r2SCAN gives MnCa3N3 in Cmcm a main component V_zz of the EFG tensor at Mn of 4.70 ×10²¹ V/m², a quadrupole asymmetry parameter for manganese of 0.17, a magnitude of the Mn quadrupole coupling constant of 37.5 MHz and a highest Mn NQR frequency of 11.2 MHz.